Computed values

1. a-SiO2 (4.1 OH/nm²), reaction O-H* + MgCp2 → O-Mg(C5H5)* + CpH (first ligand exchange), 1.45 nm² cell: r2SCAN+rVV10 (remark: one patch of a glass that a learned potential made; the reference surface relaxed to a lower form) saddle-point distance R(H···C) of the bond formed in the reaction 1.39 Å, saddle-point distance R(Mg···O) of the bond formed in the reaction 2.00 Å, TS bond length of the scissile O-H bond 1.24 Å, Mg-C distance at the transition state (a bond that the reaction breaks, shortest of 5) 2.62 Å, Mg-C distance at the transition state (a bond that the reaction breaks, longest of 5) 3.65 Å, imaginary wavenumber of the transition state (lower limit) 920 cm⁻¹
2. Si substituting for Hf at the (100) twin boundary in monoclinic HfO2, charge 0, one solute atom per 1.10 nm²: HSE (remark: not checked against measurements) min E_seg vs. substitutional solute in bulk HfO2 (E_seg < 0: segregation favored) -0.06 eV
3. Ga2O3 (amorphous), O atom (bonded to 3 Ga; 2.72 Å from the defect) at an O vacancy (charge +2; the missing O was bonded to 3 Ga; nearest metals Ga at 2.0 Å, Ga at 2.2 Å, Ga at 2.6 Å, Ga at 3.1 Å and Ga at 3.4 Å): r²SCAN (remark: not checked against measurements; a learned potential made the glass; without the cell's charged background, about 0.2 eV higher per unit of positive charge; with the core hole its sign may differ) initial-state O 1s binding energy relative to the average for oxygen in the defect-free film 0.73 eV, O 1s binding energy shift in the initial-state approximation, relative to the same atom without the defect 0.41 eV
4. CCHCHCHC* dissociation into CHCHC* and CHC* on Ir(100): harmonic transition-state theory on r2SCAN+rVV10//rev-vdW-DF2 (remark: the same calculation in rev-vdW-DF2 missed its lab check on barriers) decadic logarithm of the forward rate coefficient in s⁻¹ at 200 °C 0.6, decadic logarithm of the forward rate coefficient in s⁻¹ at 300 °C 2.8, decadic logarithm of the forward rate coefficient in s⁻¹ at 400 °C 4.4, log10 of the reverse rate constant in s⁻¹ at 300 °C, per site at unit coverages 1.1
5. monoclinic zirconium dioxide (P21/c), aluminum–hydrogen defect pair (Al_Zr–H_i), charge -1, spin 1/2, about C1 symmetry, nucleus: Zr with 7 O at 2.05 to 2.30 Å, 5.79 Å from the atom with the most spin: PBEsol on HSE06 geometries (remark: this charge is never the stable one) atomic spin population (Voronoi partitioning) 0.012 electrons
6. aluminum nitride, lithium–zinc defect pair (LiAl–ZnAl), in its lowest form at each charge: HSE (remark: not checked against measurements) lowest principal elastic dipole moment at charge -1 and EF = Ev (positive sign: defect expands the lattice) 2.4 eV, intermediate principal double-force moment of the defect (elastic dipole, positive = expansive), charge -1, Fermi level at the top of the valence band 14.5 eV, maximum principal elastic dipole, charge -1, EF − E_VBM = 0 (positive for expansion) 17.3 eV
7. the reaction H2* → 2 H* on Mo(110) precovered with 12.5 CO per nm², 1.12 nm² cell: harmonic transition-state theory on rev-vdW-DF2 (remark: this method missed its lab check on clean surfaces' barriers; getting through the layer probably has a higher barrier) log10 of the reverse rate constant in s⁻¹ at 300 °C, per site at unit coverages -1.5
8. clean anatase-TiO2(101) slab, surface O atom (bonded to 2 Ti, and to Mg of the adsorbate; level with the adsorbate-free surface's top heavy atom; one of 2 alike) beside intact adsorbed MgCp2, coverage 0.86 per nm²: r2SCAN+rVV10 (remark: partly dissociated, with a bond stretched by over 18%) length of the shortest oxygen–titanium bond 1.87 Å, maximum bond distance r_max(O–Ti) 1.93 Å, length of the O-Mg bond to the adsorbed species 1.98 Å
9. H2O2 adsorbed on Cl-terminated Si(111), with one Cl on each top Si atom, coverage 0.87 per nm², intact: r2SCAN+rVV10 (remark: not checked against measurements; at best metastable, as a reacted form is lower in r2SCAN+rVV10) E_ads (negative for stable adsorption) -0.21 eV
10. aqueous conversion of [Co(C6H12NO4)(H2O)2]⁺ (distorted octahedral, quartet, ligand bound by 2 alcohol OH, 1 amine N and 1 carboxyl O, protonated at coordinated alcohol O ×2) to [Co(C6H12NO4)(H2O)]⁺ (trigonal bipyramidal, quartet, ligand bound by 2 alcohol OH, 1 amine N and 1 carboxyl O, protonated at coordinated alcohol O ×2), balanced by liquid water; ligand, in any protonation state: bicinate: LC-ωPBE-D3(BJ)/SMD//B3LYP-D4 with no outer waters (remark: not checked against measurements) change in standard Gibbs free energy at 25 °C 4.1 kJ/mol
11. Pt(CH3)2(CO)* dissociation into Pt(CH3)(CO)* and CH3* on Pt(111): optB88-vdW//rev-vdW-DF2 (remark: this method puts whole depositions too far uphill) reaction energy with each species adsorbed separately -0.26 eV
12. F⁻-induced Si-O bond rupture with NH4⁺ present in the Si(OSiH3)2(OH)-OH cluster model of SiO2 in aqueous media, 3 further explicit waters, etchant at 1 mol/L, its parts already together, associative path: r2SCAN-D4/SMD//B3LYP-D4 (remark: this method missed its lab check) ΔG(separated reactants → reactant complex) at 25 °C 2.7 kJ/mol, activation free energy from the separated reactants to the first transition state (Si–F bond formation) at 25 °C 34.1 kJ/mol, free energy of intermediate 1 (adduct) at 25 °C with respect to the separated reactants 20.2 kJ/mol, Gibbs energy ΔG at 25 °C of transition state 2 (2 hydrogen transfers) referenced to infinitely separated reactants 46.1 kJ/mol, Gibbs free energy of the second intermediate (adduct) relative to the separated reactants at 25 °C 49.2 kJ/mol, relative Gibbs energy of intermediate 3 (adduct, 25 °C, separated reactants = 0) 51.1 kJ/mol